DFT results

Crystal & Case & Functional & Remark & Defect bond length d_F-Ge from a single-k-point calculation in the 64-site supercell [angstrom] \\
\hline
Ge & In on a lattice site next to the F interstitial, at the experimental lattice parameters, q = 0, point group C1, nearly Cs & RPBE & the cell may be too small & 1.897 \\